DFT results

- clean GaAs(001)-c(4×4)β surface, reaction CBr4(g) → CBr3* + Br* (dissociative adsorption) at the two atoms of one dimer (bare As and bare As), dimer in the middle position of its block, in-plane cell area 1.28 nm²: r2SCAN+rVV10 C-As bond length of the newly formed bond in the product 2.03 Å, Br-As bond length of the newly formed bond in the product 2.53 Å